Simulation summary

r²SCAN+U predicts that monoclinic Cu2AgF6 (C2/m) has a 4d-projected electron count per Ag site in the occupied bands of 9.3, a DOS-weighted average of E − E_VBM over occupied Ag 4d states of -2.08 eV, a 3d-projected electron count per Cu site in the occupied bands of 9.1, a DOS-weighted average of E − E_VBM over occupied Cu 3d states of -2.96 eV, a 2p-projected electron count per F site in the occupied bands of 5.7 and a DOS-weighted average of E − E_VBM over occupied F 2p states of -3.26 eV.
DFT-r2SCAN predicts that tetragonal GaRh4La2Si3 (P-4m2) has a Bader partial charge averaged over La sites of 1.59 e, a Bader partial charge averaged over Rh sites of -1.07 e, a Bader partial charge averaged over Ga sites of 0.30 e and a Bader partial charge averaged over Si sites of 0.27 e.
r²SCAN+rVV10 gives the Mössbauer hyperfine parameters of 119Sn in rhombohedral SnMnLi2Br6 (R3) a Sn isomer shift relative to CaSnO3 or SnO2 of 4.24 mm/s, a quadrupole splitting (QS) at the Sn site of -0.10 mm/s, a Sn-site Vzz of 1.16 ×10²¹ V/m² and an EFG asymmetry parameter η at the Sn site of 0.05.
r²SCAN+rVV10 predicts that Ca2Zr2BiSb (P4mm) has a 4d-projected electron count per Zr site in the occupied bands of 3.3, a centroid of the occupied Zr 4d PDOS (EF = 0) of -1.25 eV, a 6s-projected electron count per Bi site in the occupied bands of 1.7, a centroid of the occupied Bi 6s PDOS (EF = 0) of -11.30 eV, a 6p-projected electron count per Bi site in the occupied bands of 4.4 and a centroid of the occupied Bi 6p PDOS (EF = 0) of -2.85 eV.
DFT-r2SCAN predicts that tetragonal Ni5ZrSc4 (P4/mmm) has a CIELAB lightness of 68, an a* coordinate in CIELAB color space of 1, a colour coordinate b* of 0.00 and a colour coordinate C* (CIELAB) of 1.
DFT-r2SCAN gives rhombohedral La6SbO12 (R-3) a Bader partial charge averaged over La sites of 2.14 e, a Bader partial charge averaged over Sb sites of 2.99 e and a Bader partial charge averaged over O sites of -1.32 e.
DFT-r2SCAN gives orthorhombic Fe6ZrGe6 (Immm) a mean Bader basin volume V_Bader of Zr of 14.0 Å^3, a mean Bader basin volume V_Bader of Fe of 11.4 Å^3 and a mean Bader basin volume V_Bader of Ge of 16.4 Å^3.
DFT-r2SCAN gives tetragonal MnW4 (I4/m) a rigidity modulus of 113 GPa, a Young's modulus of elasticity of 295 GPa, a Poisson coefficient of 0.30, a ρ of 17.1 g/cm³, an incompressibility K of 251 GPa and a universal elastic anisotropy index of 0.02.
r²SCAN+U gives rhombohedral Ba3VB3O9 (R-3) an electron band mass of 9.10 m0.
DFT-r2SCAN gives Sr3CuGe2 (Pnma) a Bader partial charge averaged over Sr sites of 1.31 e, a Bader partial charge averaged over Cu sites of -0.52 e and a Bader partial charge averaged over Ge sites of -1.71 e.
DFT-r2SCAN gives RuPO4 (Cmcm) a C44 of 93.9 GPa, a C55 of 46.0 GPa and a C66 of 55.8 GPa.
DFT-r2SCAN gives rhombohedral Ag3SF (R3) a VB1–VB2 splitting of 0.20 eV.